Simulation summary

Within AM05, Sr₂Au₄ZnAgAl₄ in C2/m is found to have a DOS within ~0.4 eV of E_F of 0.338 states/eV per atom.